Within PBEsol, strontium hexafluorozirconate [Fm3̄m, no. 225] (remark: doubtful) is found to have an electron effective mass of 3.11 mₑ. Al1 N4 Sc3 [C2/m, no. 12] (ε_biax = +1.5% in the (001) plane, all other strains zero) was studied in B3LYP, where its calculated E_g (direct) equals 2.806 eV. Within PBEsol, cesium hexabromotungstate(V) [R3̄m, no. 166] ((0001) plane strained biaxially by +4.5%) is found to have an electronic density of states near the Fermi level (within about 0.2 eV) of 1.343 states/eV per atom, a ΔE vs. the undeformed cell of 6.859 meV atom⁻¹ and a mean in-plane stress (negative in compression) of 0.542 GPa. Al2 Ga3 N3 P2 [R3m, no. 160] was studied in HSE06, where its electronic density of states near the Fermi level (within about 0.2 eV) equals 0.039 states/eV per atom.